First-principles data

TM predicts that Mn7Sn (space group Fm-3m) (remark: doubtful: it includes the strain energy of another functional's geometry) has a heat of formation of 0.4 eV per atom. LDA predicts that Y4SnPTe2 (space group P2/m) has a DOS within ~0.2 eV of E_F of 0.316 states/eV per atom. HSE gives MnFe₅In₄ (space group P4/mmm) a magnetic moment of 1.7 μB per atom. GGA-PBEsol predicts that B2 IrAl (space group Pm3̄m) (remark: doubtful) has an average Fermi velocity of 4.038 10⁵ m/s. HSE gives PbSn₂ZnTe₄ (space group P4mm) (at 2 gigapascals) a calculated bandgap energy of 0.0 eV. HSE gives Cu2GaAsSe4 (space group I-4) a mean atomic volume of 23 Å^3/atom. LDA predicts that CdMn3Se2Te2 (space group R3m) (at 2 GPa) (remark: not the ground state) has a calculated bandgap energy of 0.0 eV. sX-LDA predicts that CsCl-type YPd has a DOS within ~0.2 eV of E_F of 0.567 states/eV per atom and an average Fermi velocity of 7.704 10⁵ m/s. r2SCAN+rVV10 gives PbSnTe₂ (space group Amm2) a crystal density of 7.358 g/cm^3, a mean distance to the closest neighbouring atom of 2.964 Å, a unit cell dimension a of 4.613 Å, a lattice constant b of 4.531 Å, a cell parameter along the c axis of 12.55 Å and a mean bond length between the Sn site and its 5 nearest neighbours of 3.163 Å. mBJ gives KAlTe₂ (space group P4₂/m) ((001) biaxial strain, ε = -3%) an electron effective mass m* of 1.02 m0. MACE-MPA-0 (machine-learned potential) predicts that Ti₆Nb₃FeRu₂ (space group Cmmm) (uniaxial [100] strain of -4.5%, laterally clamped) has a strain energy E_s of 22.65 meV/atom and an axial stress under uniaxial loading (tensile positive) of -10.62 GPa. mBEEF predicts that NbMoSi2C4 (space group P3m1) (P3m1 order with 30% unlike pairs) (remark: doubtful: it includes the strain energy of another functional's geometry) has a ΔE relative to the P3m1 ordered structure (40% unlike pairs) of -57.85 meV/atom.